monoclinic HfO2 in P21/c, K migration by the interstitial mechanism, path: the lowest for long-range travel along one line, charge +1 by PBEsol (remark: not checked against measurements) => migration barrier 2.13 eV